According to B2GP-PLYP-D3(BJ)//ωB97X-D3(BJ), the gas-phase dissociative electron attachment e⁻ + Sb(OMe)3 → Sb(OMe)2 + OCH3⁻ (remark: not checked against measurements) has a thermodynamic threshold energy at 0 K of 1.75 eV.
According to PBE0-D3(BJ)//ωB97X-D3(BJ), the gas-phase dissociative ionization e⁻ + InMe2(NMe3) → InMe2 + NMe3⁺ + 2 e⁻ (remark: not checked against measurements) has a thermodynamic threshold energy at 0 K of 8.20 eV.
According to B2GP-PLYP-D3(BJ)//ωB97X-D3(BJ), the gas-phase electron–GeBr3I collision process yielding the GeBr3⁺ fragment ion, a neutral I atom and 2 free electrons (remark: not checked against measurements) has a thermodynamic threshold energy at 0 K of 10.52 eV.
According to PBE0-D3(BJ)//ωB97X-D3(BJ), the gas-phase dissociative ionization e⁻ + iPrNH2 → (CH3)2CNH2⁺ + H + 2 e⁻ (parent molecule: isopropylamine) has a thermodynamic threshold energy at 0 K of 8.93 eV.
According to ωB97M-V//ωB97X-D3(BJ), the gas-phase dissociative electron attachment e⁻ + Zr(MeCp)Me(OMe) → ZrMe(OMe) + MeCp⁻ (remark: not checked against measurements; a ground state's spin is unsure) has a thermodynamic threshold energy at 0 K of 3.08 eV.
According to B2GP-PLYP-D3(BJ)//ωB97X-D3(BJ), the gas-phase electron–TaO(NH2) collision process yielding the Ta(NH2)⁺ fragment ion, a neutral O atom and 2 free electrons (remark: not checked against measurements; a ground state's spin is unsure) has a thermodynamic threshold energy at 0 K of 15.03 eV.
According to ωB97M-V//ωB97X-D3(BJ), the gas-phase dissociative electron attachment e⁻ + IrCp(NH3) → Ir(NH3)⁻ (as loosely held pieces) + Cp (remark: not checked against measurements) has a thermodynamic threshold energy at 0 K of 2.79 eV.
According to B2GP-PLYP-D3(BJ)//ωB97X-D3(BJ), the gas-phase dissociative electron attachment e⁻ + HNEt2 → NEt2⁻ + H (parent molecule: diethylamine) (remark: not checked against measurements) has a thermodynamic threshold energy at 0 K of 3.21 eV.
At the ωB97M-V//ωB97X-D3(BJ) level, the gas-phase ion-pair formation e⁻ + WEtCl5 → WEtCl4⁺ + Cl⁻ + e⁻ (remark: not checked against measurements) shows a thermodynamic threshold energy at 0 K of 6.40 eV.
At the CCSD(T)//ωB97X-D3(BJ) level, the gas-phase dissociative electron attachment e⁻ + Si(nPr) → Si⁻ + nPr (remark: not checked against measurements) shows a thermodynamic threshold energy at 0 K of 1.41 eV.
According to r²SCAN-D4//ωB97X-D3(BJ), the gas-phase DI process e⁻ + CF3CHF → 2e⁻ + CF3⁺ + CHF (parent molecule: 1,2,2,2-tetrafluoroethyl radical) (remark: not checked against measurements) has a thermodynamic threshold energy at 0 K of 13.09 eV.
According to r²SCAN-D4//ωB97X-D3(BJ), O atom elimination from AsOF upon gas-phase electron capture to leave the AsF⁻ anion (remark: not checked against measurements) has a thermodynamic threshold energy at 0 K of 4.55 eV.